Simulation summary

Crystal; Space group; System; Functional; Result
(1 0 0) tetragonal MgPd2Ga surface; I4/mmm, no. 139; slab: large; RPBE; "adsorption energy of H by RPBE -0.24 eV; adsorption energy of CO by RPBE -0.81 eV; adsorption energy of H less that of CO by RPBE 0.57 eV"
orthorhombic HfMoCo2Si2; Pmn21, no. 31; -; RPBE; adsorption energy of H by RPBE -0.89 eV
Rb2Cr4O7; P21/m; (10-1) surface; RPBE; adsorption energy of H by RPBE 0.01 eV
(1 1 0) orthorhombic CrV2Te3 surface; Cmcm, no. 63; -; RPBE; adsorption energy of H by RPBE -0.47 eV